Simulation summary

Task: estimate the r²SCAN+U result for trigonal PbZnCoF6 (P-31c).
Answer: spin splitting between the valence band edges 0.52 eV and width of the fully spin-polarized energy window above the CBM 0.21 eV

Task: estimate the r²SCAN result for tetragonal Eu2Be2SiO7 (P-42_1m).
Answer: spin splitting between the valence band edges 0.67 eV and width of the fully spin-polarized energy window above the CBM 3.92 eV

Q: What does r²SCAN give for orthorhombic iridium(IV) fluoride (IrF4) (Fdd2)?
A: The spin splitting between the valence band edges is 0.28 eV and the width of the fully spin-polarized energy window above the CBM is 1.67 eV.

Q: What does r²SCAN give for monoclinic barium vanadium trisulfide (BaVS3) (Cc)?
A: The spin splitting between the valence band edges is 0.77 eV and the width of the fully spin-polarized energy window above the CBM is 0.19 eV.

Task: estimate the r²SCAN+U result for triclinic Mg2MnTaO6 (P1).
Answer: spin splitting between the valence band edges 1.30 eV and width of the fully spin-polarized energy window above the CBM 1.88 eV

Task: estimate the r²SCAN result for monoclinic KV5S8 (Cm).
Answer: spin splitting between the valence band edges 0.10 eV and width of the fully spin-polarized energy window above the CBM 0.23 eV

Q: What does r²SCAN+U give for triclinic CaFeV(P2O7)2 (P1)?
A: The spin splitting between the valence band edges is 1.34 eV and the width of the fully spin-polarized energy window above the CBM is 1.44 eV.

Q: What does r²SCAN give for Fr2AmF8 (I4/mmm)?
A: The spin splitting between the valence band edges is 0.11 eV and the width of the fully spin-polarized energy window above the CBM is 1.46 eV.